DFT results

formula; space group; case; theory; remark; result
α-Al₂O₃; No. 167; defect pair of Cl substituting for O and a native O interstitial, charge -1, atom: O with 4 Al at 1.86 to 1.92 Å and 3 O at 2.13 to 2.26 Å, part of the defect; r²SCAN ΔSCF; such values missed their lab check; "core-level O 1s binding-energy shift (relative to the perfect crystal) -1.80 eV; initial-state part of the O 1s shift (relative to the perfect crystal) -1.83 eV; final-state (screening) part of the O 1s shift (relative to the perfect crystal) 0.03 eV"
aqueous half-reaction [CrF(H2O)5]²⁺ + e⁻ ⇌ [CrF(H2O)5]⁺; -; -; r²SCAN-D4/SMD//B3LYP-D4 with no outer waters and a literature proton hydration energy; "the same calculation in ωB97M-V/SMD missed its lab check; the method's mean absolute error on like measurements is 0.26 V"; standard reduction potential vs SHE -0.62 V
interstitially incorporated Cu in amorphous W₃₆Si₁₄N₅₀; -; optimized from starting points in the largest free-volume pockets, avg. over sites; PBEsol on r²SCAN geometries; "the same calculation in r2SCAN missed its lab check; a learned potential made the glass; the glass settled further at some sites; single hops understate the barrier to diffusion"; "barrier of the easiest single hop 0.79 eV; solution energy at the easiest hop's saddle (against bulk Cu) 1.15 eV"
B19 MoRh; -; after r2SCAN structural relaxation, unit cell with b < a < c; PBEsol + Boltzmann transport with a constant mean free path; "not checked against measurements; the lattice has imaginary phonons at 295 K in one or more functionals"; "transverse orbital magnetoresistance Δρ/ρ (averaged over three axes, with field times mean free path at 100 T nm) 0.87 %; transverse orbital magnetoresistance Δρ/ρ (averaged over three axes, with field times mean free path at 1000 T nm) 21 %; longitudinal orbital magnetoresistance Δρ/ρ (averaged over three axes, with field times mean free path at 100 T nm) 0.27 %; longitudinal orbital magnetoresistance Δρ/ρ (averaged over three axes, with field times mean free path at 1000 T nm) 5.1 %"
clean (110) facet of W; -; "(diisopropylamino)silane adsorbed on a full inhibitor layer of (dimethylamino)trimethylsilane (bound by SiMe3(NMe2) → SiC5H14N* + ½ H2; 2.0 per nm²), less one molecule per cell,, at a gas pressure of 10 Pa, in a 1.48 nm² simulation cell"; transition-state theory on rev-vdW-DF2//r²SCAN+rVV10; "not checked against measurements; with estimated vibrations"; log10 of the equilibrium fractional coverage by the intact molecule, ignoring reactions (250 °C) 0.0
α-quartz SiO₂; -; Au substituting for Si, charge +1, spin 1, about C1 symmetry, nucleus: O with 2 Si at 1.60 to 1.62 Å, 4.21 Å from the atom with the most spin; r²SCAN on HSE06 geometries; in a test radical the isotropic part was over 25% off the all-electron value; "isotropic ¹⁷O hyperfine coupling a -1.89 MHz; axial ¹⁷O hyperfine coupling b (A∥ = a + 2b) -4.30 MHz"
InGaZnO4 (R3m) with Nb on 11.1% of the In sites (1.4×10²¹ cm⁻³); -; crystal with Ga and Zn in separate layers, periodic array of neutral dopants, at the undoped r2SCAN lattice, site symmetry m, no spin-orbit coupling; TASK on r²SCAN geometries; "not checked against measurements; another form is close in energy, and other methods may prefer it; dopant states pin the Fermi level, so the carrier count is an estimate"; Fermi level above the conduction band edge 0.974 eV
c-Si; -; Ca at an interstitial site, charge +1, spin 1/2, about C3v symmetry, nucleus: Si with 4 Si at 2.35 to 2.36 Å, 5.98 Å from the atom with the most spin, mean of 3 alike; DD-PBE0 on HSE06 geometries; "probably depends on the cell's size; the isotropic part lacks core polarization"; "isotropic ²⁹Si hyperfine coupling a -24.4 MHz; axial ²⁹Si hyperfine coupling b (A∥ = a + 2b) -0.36 MHz"
4H-SiC; -; C-site vacancy, 4H host, nearly Cs-symmetric S = 1/2 center at the carbon k site, net charge -1; PBEsol on HSE06 geometries; -; "net spin on all the C atoms 0.32 electrons; net spin on all the Si atoms 0.68 electrons"
Y₃Ni₆Al₂; No. 229; r2SCAN lattice parameters and atomic positions; DFT-PBEsol; -; "ballistic conductance per area (across the (001) plane) 0.285 ×10¹⁵ S/m²; ballistic conductance per area (across the (110) plane) 0.289 ×10¹⁵ S/m²; ballistic conductance per area (across the (111) plane) 0.294 ×10¹⁵ S/m²"
the gas-phase dissociative ionization e⁻ + Sb(OMe) → Sb + OCH3⁺ (rearranged) + 2 e⁻; -; -; PBE0-D3(BJ)//ωB97X-D3(BJ); not checked against measurements; thermochemical threshold energy at 0 K 9.75 eV
gas-phase reaction InCl(OiPr)2 → InCl(OiPr) + OiPr; -; -; CCSD(T)//PBE0-D3(BJ); not checked against measurements; bond dissociation enthalpy at 298 K 306.6 kJ/mol
gas-phase reaction Sn(NH2)3(NMe2) → Sn(NH2)3 + NMe2; -; -; ωB97M-V//PBE0-D3(BJ); not checked against measurements; "bond dissociation enthalpy at 298 K 245.3 kJ/mol; Gibbs energy of reaction at 298 K and 1 bar 190 kJ/mol; Gibbs energy of reaction at 500 K and 1 bar 151 kJ/mol; Gibbs energy of reaction at 700 K and 1 bar 114 kJ/mol"
low-density non-crystalline InGaZnO₄ (mass density 4.75 g/cm³); -; "Zn atom (bonded to 3 O; 3.67 Å from the defect) at an O vacancy (charge +2; the missing O was bonded to 3 In; nearest metals In at 2.2 Å, In at 2.3 Å, In at 2.6 Å, Ga at 3.3 Å and Zn at 3.7 Å)"; LAK on r²SCAN geometries; "such values missed their lab check; a learned potential made the glass; includes a lasting rearrangement of the glass"; quadrupole coupling C_Q of ⁶⁷Zn 52.3 MHz
Li₂In; No. 63; r²SCAN geometry, c < a < b setting; r²SCAN with spin–orbit coupling; -; mean Fermi velocity 9.35 ×10⁵ m/s
single gas-phase pair of neutral Ne and Te atoms; -; lowest potential curve found, separated-atom asymptote set to zero; scalar-relativistic MP2; not checked against measurements; "interaction energy (1.8 Å apart) 3.622 eV; interaction energy (2 Å apart) 2.281 eV; interaction energy (2.2 Å apart) 1.288 eV; interaction energy (2.4 Å apart) 0.669 eV; interaction energy (2.6 Å apart) 0.339 eV; interaction energy (2.8 Å apart) 0.165 eV"
β-Si3N4; P63/m; P on Si's site next to interstitial H, charge +1, spin 1/2, about C1 symmetry, nucleus: P with 4 N at 1.65 to 1.66 Å, part of the defect, 3.11 Å from the atom with the most spin; r²SCAN on HSE06 geometries; this charge is never the stable one; net spin on the atom (in its Voronoi cell) 0.002 electrons
LaZn2Al2; I4/mmm; r2SCAN structure; r²SCAN with spin–orbit coupling; -; "product ρλ of resistivity and mean free path (constant mean free path, along a) 15.5 ×10⁻¹⁶ Ω m²; product ρλ of resistivity and mean free path (constant mean free path, along c) 22.0 ×10⁻¹⁶ Ω m²; product ρλ of resistivity and mean free path (constant mean free path, from the conductivity's mean over directions) 17.2 ×10⁻¹⁶ Ω m²"
glassy Ta₂O₅; -; reaction Ta-O + HF → Ta-F + H-O of one molecule with one Ta-O bond, at the bond giving the lowest saddle point located; PBE0-D3(BJ) on r²SCAN+rVV10 geometries; "barely checked against measurements; a learned potential made the glass; probably about 0.2 eV too low, to judge by coupled cluster on molecules; the search is unsure in glasses with a metal; the molecule may have easier ways to react; the attacked bond doesn't fully break; includes the molecule's move from another atom, where it may react more easily"; activation barrier (from the molecule's lowest state beside the bond) 0.04 eV
SiO2 on Si(001) (model 2); -; "O atom (bonded to 2 Si at 1.62 to 1.64 Å with an angle of 130°; 2.6 Å from the defect's centre; 0.2 Å into the Si from the interface) at interstitial H (charge 0; spin moment 1 μB; 1.9 Å into the Si from the interface) in a stack"; PBEsol ΔSCF on HSE06 geometries; "atoms' shifts narrowly missed their lab check; one small model of the interface; the mean of any spin-split line"; core-level O 1s binding-energy shift (relative to the same atom without the defect) -0.11 eV
CH₃CNHCH₂ adsorbed on the Rh (111) facet; -; -; RPBE//rev-vdW-DF2; the same calculation in rev-vdW-DF2 missed its lab check; formation energy (against CH4(g), NH3(g) and H2(g)) 3.88 eV
6-cation-layer free-standing (100) slab of NaCl-type MgO (Fm-3m); -; uncovered surfaces; HSE06 on r²SCAN+rVV10 geometries; not checked against measurements; "surface energy (mean of both faces) 0.98 J/m2; energy relative to the bulk rock salt (Fm-3m) phase 178.1 meV per cation; magnitude of the difference between its faces' vacuum levels 0.01 eV"
Cd:ZrO₂ in the antipolar Pbca phase, 6.25 cation% Cd, with compensating V_O on 3.12% of O sites; -; fully relaxed, single Zr₃₀Cd₂O₆₂ SQS; r²SCAN+rVV10; not checked against measurements; energy relative to the polar Pca21 phase -15.9 meV per formula unit
fluorinated rutile SnO₂ (110) facet with 9.3 × 10¹⁴ F atoms/cm²; -; ligand transfer F* + AlCl(CH3)2 → CH3* + AlFCl(CH3), which hands CH3 to a top Sn atom (originally bonded to 5 O and 1 F), 1.29 nm² slab cell; RPBE//r²SCAN+rVV10; "r2SCAN+rVV10 missed its lab check on barriers; a barrierless path may exist; a higher saddle may lie on the way; a lower path may exist; its electronic state is in doubt; much of the barrier may be the way back from a partly reacted state; other bonds change too; sensitive to the slab's thickness; the path was followed in a higher electronic state"; activation barrier (from the start of the path) 2.39 eV
non-crystalline In–Ga–Zn oxide with [In]:[Ga]:[Zn] = 2:1:1; -; O atom (bonded to 1 In, 1 Ga and 1 Zn at 1.83 to 2.12 Å), no defects, quench #5; LAK on r²SCAN geometries; "such values missed their lab check; a learned potential made the glass"; quadrupole coupling C_Q of ¹⁷O 3.87 MHz
Ru; No. 194; foreign Sn atom on the (0001) crystal face, close-packed A step with fourfold microfacet, stepped (011̄9) without reconstruction (A and B steps alternate, average terrace width 10.5 Å), step-attached Sn_ad, 8.1 Å of step per adatom; DFT-PBEsol; -; "height above the unrelaxed step edge 0.08 Å; offset from the unrelaxed step edge towards the lower terrace 2.32 Å; shortest Sn-Ru distance 2.74 Å"
gas-phase dissociation GaMe3(SMe2) → GaMe3 + Me2S; -; -; B2GP-PLYP-D3(BJ)//ωB97X-D3(BJ); not checked against measurements; bond dissociation energy at 0 K 0.61 eV
zircon-type HfSiO₄; -; Cu substituting for Hf, ground-state configuration in each charge state; hybrid DFT (HSE06); not checked against measurements; "relaxation volume (charge -3, Fermi level at the valence band top) 10.5 Å³; relaxation volume (charge -3, Fermi level at the conduction band bottom) -1.4 Å³; slope of the formation energy with tensile biaxial strain in the (001) plane (charge -3, Fermi level at the valence band top) -137 meV/%; slope of the formation energy with tensile strain under uniaxial stress along [100] (charge -3, Fermi level at the valence band top) -65 meV/%"
hexagonal GaN; -; Os substituting for Ga, net magnetization 0 μB (q = +1), 1 μB (q = 0); DFT (r2SCAN); "one charge would lose its carrier to a band; such energies were too low in their lab check"; "vertical photoionization energy (electron release from charge 0) 0.64 eV; vertical emission energy if radiative (hole capture at charge 0) 1.72 eV"
reaction CoClBr₂(g) + e⁻ → CoClBr⁺(g) + Br(g) + 2e⁻; -; -; PBE0-D3(BJ)//ωB97X-D3(BJ); not checked against measurements; thermochemical threshold energy at 0 K 11.62 eV
aqueous cleavage of the Sn-O bond of Sn(CH3)(OH)2-OSn(OH)2CH3 (a cluster model of a tin-oxo resist) by acetic acid; -; microsolvated by 3 extra waters, 1 mol/L etchant, metal binds the entering ligand first; LC-ωPBE-D3(BJ)/SMD//B3LYP-D4; "this method missed its lab check; the change with temperature is unreliable; rough, as its top isn't a saddle; the metal has fewer neighbors than in many solids, so may react far more easily than its film; the metal may hold too few waters; ωB97M-V's barriers on metals are below measured ones; forms with a further bridge, which can be much lower, were left out"; log10 of the Eyring rate per bond in s⁻¹ (80 °C, 1 mol/L of etchant) 9.7
gaseous Mo(C4H6)(CO)2; -; name: (butadiene)dicarbonylmolybdenum; ωB97M-V//ωB97X-D3(BJ); -; ground-state spin multiplicity 1